Simulation summary

r2SCAN+rVV10 predicts that Cs2RbPaSe4 in P2/m has a mean vibrational wavenumber of the Cs sublattice of 53 cm^-1, a mean vibrational wavenumber of the Rb sublattice of 90 cm^-1, a mean vibrational wavenumber of the Pa sublattice of 109 cm^-1 and a mean vibrational wavenumber of the Se sublattice of 120 cm^-1.
r2SCAN+rVV10 predicts that Br$_4$I$_3$Nb$_3$Se in P3m1, trigonal has a mean vibrational wavenumber of the Nb sublattice of 196 cm^-1, a mean vibrational wavenumber of the Se sublattice of 188 cm^-1, a mean vibrational wavenumber of the I sublattice of 103 cm^-1 and a mean vibrational wavenumber of the Br sublattice of 131 cm^-1.
r2SCAN predicts that B$_2$NbO$_6$Tl in Pna2$_1$, orthorhombic has a mean vibrational wavenumber of the Tl sublattice of 38 cm^-1, a mean vibrational wavenumber of the Nb sublattice of 267 cm^-1, a mean vibrational wavenumber of the B sublattice of 899 cm^-1 and a mean vibrational wavenumber of the O sublattice of 488 cm^-1.
r2SCAN predicts that CdMg$_2$O$_4$Zn in I-42m, tetragonal has a mean vibrational wavenumber of the Mg sublattice of 351 cm^-1, a mean vibrational wavenumber of the Cd sublattice of 127 cm^-1, a mean vibrational wavenumber of the Zn sublattice of 183 cm^-1 and a mean vibrational wavenumber of the O sublattice of 437 cm^-1.
r2SCAN gives CuPt$_2$S$_4$ in P2/m, monoclinic a mean vibrational wavenumber of the Cu sublattice of 119 cm^-1, a mean vibrational wavenumber of the Pt sublattice of 145 cm^-1 and a mean vibrational wavenumber of the S sublattice of 305 cm^-1.
r2SCAN+U predicts that CsMnF4 in P4/n has a mean vibrational wavenumber of the Cs sublattice of 61 cm^-1, a mean vibrational wavenumber of the Mn sublattice of 302 cm^-1 and a mean vibrational wavenumber of the F sublattice of 269 cm^-1.
r2SCAN predicts that BaN$_2$V in Cmce, orthorhombic has a mean vibrational wavenumber of the Ba sublattice of 96 cm^-1, a mean vibrational wavenumber of the V sublattice of 343 cm^-1 and a mean vibrational wavenumber of the N sublattice of 455 cm^-1.
r2SCAN predicts that CaRhTeO6 in P312 has a mean vibrational wavenumber of the Ca sublattice of 198 cm^-1, a mean vibrational wavenumber of the Rh sublattice of 270 cm^-1, a mean vibrational wavenumber of the Te sublattice of 239 cm^-1 and a mean vibrational wavenumber of the O sublattice of 459 cm^-1.
r2SCAN+rVV10 predicts that GeSeS in Pmm2 has a mean vibrational wavenumber of the Ge sublattice of 202 cm^-1, a mean vibrational wavenumber of the Se sublattice of 148 cm^-1 and a mean vibrational wavenumber of the S sublattice of 243 cm^-1.
r2SCAN+rVV10 predicts that In$_2$S$_2$Se$_2$Zn in C2, monoclinic has a mean vibrational wavenumber of the Zn sublattice of 144 cm^-1, a mean vibrational wavenumber of the In sublattice of 126 cm^-1, a mean vibrational wavenumber of the Se sublattice of 151 cm^-1 and a mean vibrational wavenumber of the S sublattice of 248 cm^-1.
r2SCAN predicts that Dy4Rh7Ge6 in Im-3m has a mean vibrational wavenumber of the Dy sublattice of 106 cm^-1, a mean vibrational wavenumber of the Rh sublattice of 159 cm^-1 and a mean vibrational wavenumber of the Ge sublattice of 184 cm^-1.
r2SCAN predicts that Ir3Ge7 in Im-3m has a mean vibrational wavenumber of the Ir sublattice of 143 cm^-1 and a mean vibrational wavenumber of the Ge sublattice of 180 cm^-1.